Computed values

Zr2GeSiO8 [I-4] was studied in rSCAN, where its hole conductivity effective mass (directional harmonic mean) equals 1.558 mₑ.
A sheet of MoTe$_2$ (molybdenum ditelluride) (bilayer, 180° twist, Te on top of Te) was studied in rev-vdW-DF2, where its interlayer binding energy of the bilayer equals 0.218 J m⁻².
AlSbO3 [Pm-3m] was studied in PBEsol, where its atomic volume equals 10.3 A^3/atom.
MgCdZn$_2$S$_3$Te [Pmm2, No. 25] ((3,3) superlattice) was studied in PET-MAD-S 1.6+D3(BJ) (machine-learned potential), where its enthalpy of formation equals -1.01 eV per atom.
Mg$_3$In$_3$Ge$_2$ [Pm, No. 6] was studied in PET-MAD-S 1.6 (machine-learned potential), where its enthalpy of formation equals -0.05 eV per atom.
Within PBE, HfTaN$_2$ [P-6m2, No. 187] is found to have an enthalpy of formation of -1.38 eV per atom.
tetragonal ordered PbSnTe₀.₅S₀.₅Se [#123] (3:3 superlattice) was studied in r²SCAN, where its crystal density equals 6.903 g cm⁻³, its mean nearest-neighbor separation equals 3.008 Å, its a-axis length equals 4.356 Å, its unit-cell edge length c equals 36.87 Å, its average bond length from S to its 6 closest atoms equals 3.036 Å and its average bond length from Te to its 6 closest atoms equals 3.121 Å.
A sheet of CdSc2Se4 was studied in HSE03, where its conduction band minimum below the vacuum level equals 3.88 eV.
Within r²SCAN, ZrSnS4 [P3m1] is found to have a hole conductivity effective mass (directional harmonic mean) of 0.813 mₑ.
Within PBE+D3, a sheet of In$_2$S$_3$ (indium sulfide) (bilayer, 180° twist, S on top of S) is found to have a calculated E$_g$^dir of 1.060 eV.
Within revPBE+D3(BJ), a sheet of BiSbSe$_2$Te (parallel-stacked bilayer, Se on top of Te) is found to have an interlayer binding energy of the bilayer of 0.627 J m⁻².
HfZrSn2S6Se2 [P3m1] (1 + 1 superlattice) was studied in rev-vdW-DF2, where its hole conductivity effective mass (directional harmonic mean) equals 0.303 mₑ.
A sheet of InSe (indium monoselenide) (bilayer, 180° twist, Se on top of Se) was studied in PBE+D3(BJ), where its a-axis length equals 4.024 Å, its mean nearest-neighbor separation equals 2.661 Å, its thickness d from the bottommost to the topmost atom equals 14.48 Å and its centre-to-centre interlayer spacing equals 9.088 Å.
Within LDA, a sheet of GeSb$_2$Te$_4$ (GST124) (bilayer, one layer rotated by 180°, Te directly above Sb) is found to have a calculated bandgap of 0.00 eV.
GaSbSe$_3$ [Cc, No. 9] was studied in PBE, where its atomic volume equals 29.3 A^3/atom.
CdHgZn$_2$Se$_2$Te$_2$ [Pc, No. 7] ((2,2) superlattice) was studied in PBEsol, where its crystal density equals 6.328 g cm⁻³, its mean nearest-neighbor separation equals 2.535 Å, its a-axis length equals 7.435 Å, its lattice constant b equals 8.611 Å, its unit-cell edge length c equals 7.452 Å and its angle β between the conventional lattice vectors a and c equals 109.5 °.
ordered Rb$_{0.5}$Li$_{0.5}$Se [P6$_3$/mmc, No. 194] was studied in PET-OMAD-S+D3(BJ) (machine-learned potential), where its enthalpy of formation equals -0.74 eV per atom.
AlInB$_2$Sb$_4$ [P-4m2, No. 115] ((2,2) superlattice) was studied in PET-MAD-S 1.6 (machine-learned potential), where its atomic volume equals 24.5 A^3/atom.
Fe$_2$Co$_3$Pt$_3$ [P-4m2, No. 115] was studied in r²SCAN, where its net magnetization equals 1.62 μB per atom.
A sheet of BiSbTe$_3$ (bilayer, 0° twist, Te over deeper-lying Te) was studied in r2SCAN+D4 (remark: doubtful), where its conduction band minimum below the vacuum level equals 4.22 eV.
Within PBEsol, antiperovskite ZnCCo$_3$ is found to have an enthalpy of formation of -0.04 eV per atom.
CoPdNi [P3m1, No. 156] was studied in PET-OMat-S (machine-learned potential), where its incompressibility equals 182 GPa.
Within PBEsol, orthorhombic ordered TiTa₀.₅Nb₀.₅CuRu [#47] (1:1 superlattice) is found to have an atomic volume of 14.6 A^3/atom.
Within r²SCAN, SnGeSi2O8 [Pm] (1 + 1 superlattice) is found to have an electron band mass of 0.36 mₑ.